{"formula": "antipolar Pbca phase of HfO2 with Ca and Nb substituted on 6.25% and 12.5% of the cation sites, respectively", "case": "stress-free, one quasi-random Hf26Nb4Ca2O64 cell", "xc": "HSE06 on r²SCAN+rVV10 geometries", "remark": "not checked against measurements", "highest occupied level relative to that of the polar Pca2_1 phase, aligned at the anions [eV]": 0.32, "ΔE_CBM vs polar Pca21 phase (anion alignment) [eV]": -0.17}
{"formula": "P42/nmc polymorph of ZrO2 with an overall cation-site Al occupancy of 12.5%, a compensating O-site vacancy fraction of 3.12% and the dopants ordered to fill contiguous cation planes one at a time, perpendicular to the polar polymorph's c axis", "case": "stress-free, Zr28Al4O62 cell", "xc": "HSE06 on r²SCAN+rVV10 geometries", "remark": "not checked against measurements; the polar phase is strongly distorted", "highest occupied level relative to that of the polar Pca2_1 phase, aligned at the anions [eV]": -0.10, "ΔE_CBM vs polar Pca21 phase (anion alignment) [eV]": 0.20}
{"formula": "tetragonal (P42/nmc) Hf0.5Zr0.5O2 with Y on 6.25% of the cation sites and W on 3.12% of the cation sites", "case": "stress-free, one quasi-random Zr15Hf14Y2WO64 cell", "xc": "HSE06 on r²SCAN+rVV10 geometries", "remark": "not checked against measurements", "highest occupied level relative to that of the polar Pca2_1 phase, aligned at the anions [eV]": -0.13, "ΔE_CBM vs polar Pca21 phase (anion alignment) [eV]": 0.20}
{"formula": "Si/Ce co-doped tetragonal Hf0.5Zr0.5O2 (P42/nmc) with 3.12% Si and 3.12% Ce on the cation sites", "case": "stress-free, one quasi-random Hf15Zr15SiCeO64 cell", "xc": "HSE06 on r²SCAN+rVV10 geometries", "remark": "not checked against measurements; the tetragonal cell is distorted, and is tetragonal only on average", "highest occupied level relative to that of the polar Pca2_1 phase, aligned at the anions [eV]": -0.10, "ΔE_CBM vs polar Pca21 phase (anion alignment) [eV]": -0.07}
{"formula": "La-doped antipolar orthorhombic Pbca Hf0.25Zr0.75O2 with 6.25% La on the cation sites and 1.56% charge-compensating O vacancies on the O sites", "case": "stress-free, one quasi-random Zr23Hf7La2O63 cell", "xc": "HSE06 on r²SCAN+rVV10 geometries", "remark": "not checked against measurements", "highest occupied level relative to that of the polar Pca2_1 phase, aligned at the anions [eV]": -0.05, "ΔE_CBM vs polar Pca21 phase (anion alignment) [eV]": 0.07}
{"formula": "antipolar orthorhombic (Pbca) ZrO2 with V on 6.25% of the cation sites and N on 3.12% of the anion sites", "case": "stress-free, one quasi-random Zr30V2O62N2 cell", "xc": "HSE06 on r²SCAN+rVV10 geometries", "remark": "not checked against measurements", "highest occupied level relative to that of the polar Pca2_1 phase, aligned at the anions [eV]": -0.15, "ΔE_CBM vs polar Pca21 phase (anion alignment) [eV]": -0.05}